First-principles data

Compound & Case & Method & Remark & Outward kinetic energy left to the Si(OH) once it has escaped (estimated after a recoil of 7.871 eV) [eV] & Outward kinetic energy left to the Si(OH) once it has escaped (estimated after a recoil of 8.853 eV) [eV] \\
\hline
Si(111), with one OH on each top Si atom & recoil ejection of Si(OH) from the surface, kick along the outward normal to the group Si(OH) as a whole, which has 3 Si-Si bonds to the surface and whose Si lies 2.15 Å below the highest atom, 1.15 nm² cell at 0 K & r²SCAN molecular dynamics & not checked against measurements & 0.41 & 1.51 \\